* α-aluminium oxide, pair made of H in an interstitial position and C at the O position, charge 0, spin 1/2, about C1 symmetry, nucleus: Al with 5 O at 1.83 to 2.04 Å and 1 C at 2.08 Å, 2.08 Å from the atom with the most spin: r²SCAN on HSE06 geometries quadrupole coupling eQVzz/h of ²⁷Al -4.55 MHz, net spin on the atom (in its Voronoi cell) 0.052 electrons
* wurtzite AlN [P63mc], C on N's site next to a vacancy of N, charge -1, spin 1/2, about Cs symmetry, nucleus: Al with 2 N at 1.90 Å and 1 C at 1.92 Å, 3.15 Å from the atom with the most spin: r²SCAN on HSE06 geometries quadrupole coupling eQVzz/h of ²⁷Al 11.7 MHz, net spin on the atom (in its Voronoi cell) 0.142 electrons